DFT-PBEsol predicts that a (100)-oriented surface of As2Sr3 in Immm, no. 71 (6.8 Å thick film) has a work function φ of 2.99 eV.

DFT-HSE06 gives a (100)-oriented surface of CaFeNP in P4/nmm, no. 129 (5.4 Å thick film) (remark: doubtful) a work function φ of 3.19 eV.

MS-B86bl gives a sheet of Mo2ReSe6 in Cm, no. 8 (1L) a work function φ of 3.87 eV.

DFT-PBEsol predicts that a (100)-oriented surface of ScZn5Zr2 in I4/mmm, no. 139 (11.1 Å thick film) has a work function φ of 4.05 eV.

DFT-PBEsol predicts that a (001)-oriented surface of Nb6Ta2Ti in C2/m, no. 12 (10.0 Å thick film) has a work function φ of 3.99 eV.

DFT-PBEsol gives a (10-10) film of Ta2Co3Sn (about 13 Å thick (on the ordered crystal's own axes), with Fe for the outermost Co) (remark: doubtful) a work function φ of 4.42 eV.

BLYP predicts that the (110) surface of Zr2Ti2CrN5 in I4/mmm (8.7 Å film) has a work function φ of 2.14 eV.

DFT-HSE06 gives a (100)-oriented surface of Al4Ni3Pt in I4/mmm, no. 139 (4.1 Å thick film) a work function φ of 4.83 eV.